Calculated properties

## MgZnO2 (space group R-3m), (11-20) surface, 9.0 Å film
HSE06@PBE results
E_vac − E_CBM: 3.33 eV